Computed values

Q: What does hybrid DFT (HSE06) give for Si2CP4 [Aea2] (shear strain of +1.8% between the [010] and [100] directions)?
A: The mean distance to the nearest neighbour is 1.988 Å, the shortest distance from C to its first shell of neighbours is 1.626 Å and the longest distance from C to its first shell of neighbours is 1.627 Å.

Q: What does DFT (r2SCAN) give for AuCu5 [Pmmn] (uniaxial [001] strain of +1.5%, laterally clamped)?
A: The mean distance to the nearest neighbour is 2.556 Å, the shortest distance from Au to its first shell of neighbours is 2.633 Å and the longest distance from Au to its first shell of neighbours is 2.687 Å.

Q: What does hybrid DFT (HSE06) give for Ruddlesden–Popper Ba3Hf2S7 [I4/mmm] (shear strain of +2.4% between the [110] and [001] directions)?
A: The mean distance to the nearest neighbour is 2.672 Å, the shortest distance from Ba to its first shell of neighbours is 3.108 Å and the longest distance from Ba to its first shell of neighbours is 3.544 Å.

Q: What does DFT (r2SCAN) give for Co4Al3Ni [Immm] (lattice fixed to that of Co4Pt3Ni)?
A: The mean distance to the nearest neighbour is 2.555 Å and the mean distance from the Al site to its 12 nearest neighbours is 2.629 Å.

Task: estimate the DFT (r2SCAN) result for CuAl2O4 spinel (ε_[001] = -1%, uniaxial).
Answer: mean distance to the nearest neighbour 1.914 Å

Q: What does DFT-PBEsol give for IrMn [P4/mmm] (+1.2% shear strain between [110] and [001])?
A: The mean distance to the nearest neighbour is 2.581 Å, the shortest distance from Mn to its first shell of neighbours is 2.581 Å and the longest distance from Mn to its first shell of neighbours is 2.660 Å.

Task: estimate the DFT (r2SCAN) result for BaCoSn3 [I4mm] (+2.4% shear strain between [110] and [001]).
Answer: mean distance to the nearest neighbour 2.716 Å, shortest distance from Ba to its first shell of neighbours 3.461 Å and longest distance from Ba to its first shell of neighbours 3.895 Å

Q: What does DFT-PBEsol give for RuCo3 [P4/mmm] (lattice fixed to that of FeCo3)?
A: The mean distance to the nearest neighbour is 2.398 Å and the mean distance from the Ru site to its 8 nearest neighbours is 2.489 Å.

Q: What does DFT (r2SCAN) give for Au2SnBi [P3m1] (lattice fixed to that of Cu2SnBi)?
A: The mean distance to the nearest neighbour is 2.652 Å and the mean distance from the Au site to its 8 nearest neighbours is 2.716 Å.

Q: What does DFT-PBEsol give for AlNbO4 [P21212] ((100)-plane biaxial strain: +1%, cell clamped out of plane)?
A: The mean distance to the nearest neighbour is 1.928 Å, the shortest distance from Al to its first shell of neighbours is 1.889 Å and the longest distance from Al to its first shell of neighbours is 2.006 Å.

Task: estimate the HSE06+D3 result for CBrN [Pmmn] (on the lattice of CIN).
Answer: mean distance to the nearest neighbour 1.365 Å and mean distance from the Br site to its first shell of neighbours 1.780 Å

Task: estimate the DFT-PBEsol result for MnNi3Se2S2 [Cmm2] (lattice fixed to that of CoNi3Se2S2).
Answer: mean distance to the nearest neighbour 2.175 Å and mean distance from the Mn site to its 10 nearest neighbours 2.420 Å

Task: estimate the DFT (r2SCAN) result for Pd3IrGe4 [C2/m] (lattice fixed to that of Co3IrGe4).
Answer: mean distance to the nearest neighbour 2.410 Å and mean distance from the Pd site to its first shell of neighbours 2.592 Å

Task: estimate the DFT (r2SCAN) result for tungsten bronze K2LaNb5O15 ((001)-plane biaxial strain: -3.6%, cell clamped out of plane).
Answer: mean distance to the nearest neighbour 2.019 Å, shortest distance from O to its first shell of neighbours 1.871 Å and longest distance from O to its first shell of neighbours 1.981 Å

Task: estimate the DFT-PBEsol result for FeSn2 [I4/mcm] (shear strain of +1.5% between the [100] and [001] directions).
Answer: mean distance to the nearest neighbour 2.696 Å, shortest distance from Sn to its first shell of neighbours 2.730 Å and longest distance from Sn to its first shell of neighbours 3.408 Å

Task: estimate the DFT-PBEsol result for Mg4NiO5 [C2/m] (spins up-up-down).
Answer: mean distance to the nearest neighbour 2.081 Å

Task: estimate the DFT (r2SCAN) result for TaGeW2Si2 [Amm2] (lattice fixed to that of HfGeW2Si2).
Answer: mean distance to the nearest neighbour 2.601 Å and mean distance from the Ta site to its 10 nearest neighbours 2.742 Å

Task: estimate the hybrid DFT (HSE06) result for Na2SiSe3 [Cmc21] ((001)-plane biaxial strain: +1%, cell clamped out of plane).
Answer: mean distance to the nearest neighbour 2.488 Å, shortest distance from Na to its first shell of neighbours 2.959 Å and longest distance from Na to its first shell of neighbours 3.173 Å

Task: estimate the DFT-PBEsol result for MgLa2HfO6 [R3] (lattice fixed to that of MgY2HfO6).
Answer: mean distance to the nearest neighbour 2.080 Å and mean distance from the La site to its 6 nearest neighbours 2.487 Å

Q: What does r2SCAN+D3(BJ) give for Os3O6Br5Cl [Fmm2] (uniaxial [100] strain of +2%, laterally clamped)?
A: The mean distance to the nearest neighbour is 2.110 Å, the shortest distance from O to its first shell of neighbours is 1.872 Å and the longest distance from O to its first shell of neighbours is 1.874 Å.

Q: What does DFT (r2SCAN) give for Cu2Tl2SiGeSe8 [C2] (on the lattice of Cu2In2SiGeSe8)?
A: The mean distance to the nearest neighbour is 2.388 Å and the mean distance from the Tl site to its 4 nearest neighbours is 2.685 Å.

Task: estimate the r2SCAN+D3(BJ) result for SrClI [C2/m] (lattice fixed to that of CaClI).
Answer: mean distance to the nearest neighbour 2.945 Å and mean distance from the Sr site to its 3 nearest neighbours 2.828 Å

Q: What does DFT (r2SCAN) give for Zr4VMo5Ir2 [Amm2] (shear strain of +3.6% between the [100] and [001] directions)?
A: The mean distance to the nearest neighbour is 2.711 Å, the shortest distance from Zr to its first shell of neighbours is 2.972 Å and the longest distance from Zr to its first shell of neighbours is 3.463 Å.

Task: estimate the DFT (r2SCAN) result for Y3NiZn2Al3 [P-62m] (uniaxial [0001] strain of +2%, laterally clamped).
Answer: mean distance to the nearest neighbour 2.732 Å, shortest distance from Zn to its first shell of neighbours 2.776 Å and longest distance from Zn to its first shell of neighbours 2.999 Å

Q: What does DFT (r2SCAN) give for Y2CoMnCSi2 [Cm] (-3% uniaxial strain along [001], other dimensions held)?
A: The mean distance to the nearest neighbour is 2.133 Å, the shortest distance from Co to its first shell of neighbours is 1.822 Å and the longest distance from Co to its first shell of neighbours is 1.822 Å.

Task: estimate the r2SCAN+D3(BJ) result for Sb3Se3O2 [I4/mmm] (on the lattice of Bi3Se3O2).
Answer: mean distance to the nearest neighbour 2.448 Å and mean distance from the Sb site to its first shell of neighbours 2.511 Å

Q: What does DFT-PBEsol give for a two-dimensional structure of ordered CdS0.5Se0.5?
A: The mean distance to the nearest neighbour is 2.663 Å, the height between the outermost atoms is 3.128 Å, the lattice constant a is 3.790 Å and the mean distance from the Cd site to its 3 nearest neighbours is 2.697 Å.

Q: What does DFT-PBEsol give for LiAlSe2 [I-42d] (lattice fixed to that of LiGaSe2)?
A: The mean distance to the nearest neighbour is 2.442 Å and the mean distance from the Al site to its 4 nearest neighbours is 2.404 Å.

Task: estimate the DFT (r2SCAN) result for YTiZr6 [P-6m2] (lattice fixed to that of ScTiZr6).
Answer: mean distance to the nearest neighbour 3.135 Å and mean distance from the Y site to its 12 nearest neighbours 3.193 Å

Task: estimate the DFT (r2SCAN) result for In5Sb3S [P63/mcm] (lattice fixed to that of Sc5Sb3S).
Answer: mean distance to the nearest neighbour 2.822 Å and mean distance from the In site to its first shell of neighbours 2.955 Å

Q: What does r2SCAN+D3(BJ) give for Nb2Se [P4/nmm] ((001)-plane biaxial strain: +2%, cell clamped out of plane)?
A: The mean distance to the nearest neighbour is 2.722 Å, the shortest distance from Nb to its first shell of neighbours is 2.688 Å and the longest distance from Nb to its first shell of neighbours is 3.450 Å.

Task: estimate the DFT-PBEsol result for Li2BaCrO4 [I-42m] (+−+− spin arrangement).
Answer: mean distance to the nearest neighbour 1.955 Å